Calculated properties

Within r2SCAN, a Tc substitutional in germanium (in its lowest form at each charge) is found to have a relaxation volume (charge 0) of -0.1 Å³, a slope of the formation energy with tensile biaxial strain in the (001) plane (charge 0, minimum over orientations) of -4 meV/%, a slope of the formation energy with tensile biaxial strain in the (001) plane (charge 0, maximum over orientations) of 10 meV/%, a slope of the formation energy with tensile strain under uniaxial stress along [110] (charge 0, minimum over orientations) of -2 meV/% and a slope of the formation energy with tensile strain under uniaxial stress along [110] (charge 0, maximum over orientations) of 5 meV/%.
Within r2SCAN, an O atom (bonded to 2 Ga and 1 Zn; 2.88 Å from the defect) at an O vacancy holding one H (charge +1; as H on metal; the missing O was bonded to 2 Ga and 1 Zn; nearest metals Ga at 1.5 Å, Ga at 2.1 Å, Zn at 2.3 Å, Ga at 3.3 Å and Ga at 3.4 Å) in amorphous Ga-Zn oxide (Ga:Zn = 1:1) (remark: not checked against measurements; a learned potential made the glass; without the cell's charged background, about 0.2 eV higher per unit of positive charge; with the core hole its sign may differ) is found to have an initial-state O 1s binding-energy shift (relative to its element's mean in the defect-free film) of 0.22 eV and an initial-state O 1s binding-energy shift (relative to the same atom without the defect) of 0.13 eV.
Within r2SCAN, an O atom (neighbours In at 2.10 Å (which has 6 O), In at 2.13 Å (6 O), In at 2.18 Å (5 O), In at 2.39 Å (4 O); 3.07 Å from the defect) at an O vacancy (charge 0; the missing O was bonded to 4 In; nearest metals In at 1.9 Å, In at 2.2 Å, In at 2.3 Å, In at 2.7 Å and In at 3.9 Å) in amorphous InGaZnO_x (In/Ga/Zn molar ratio 4/1/1) (remark: such values missed their lab check; a learned potential made the glass) is found to have a quadrupole coupling C_Q of ¹⁷O of 2.98 MHz and a field-gradient asymmetry η of 0.58.
O substituting for N adjacent to Ca substituting for Al in aluminum nitride (charge +1, spin 1/2, about C1 symmetry, nucleus: N with 4 Al at 1.85 to 1.91 Å, 2.81 Å from the atom with the most spin) was studied in r²SCAN on HSE06 geometries, where its quadrupole coupling eQVzz/h of ¹⁴N equals -0.14 MHz and its net spin on the atom (in its Voronoi cell) equals 0.061 electrons.